{"compound": "Sc3IrGa3Ge2", "space_group": "P-62m", "method": "r2SCAN meta-GGA", "V_zz at the Sc nucleus [×10²¹ V/m²]": 1.48, "quadrupole asymmetry parameter for scandium": 0.69, "Sc quadrupolar coupling constant C_Q (absolute value) [MHz]": 7.87, "highest zero-field quadrupole resonance frequency of the Sc nuclei [MHz]": 1.60, "V_zz at the Ga nucleus [×10²¹ V/m²]": -9.35, "quadrupole asymmetry parameter for gallium": 0.42}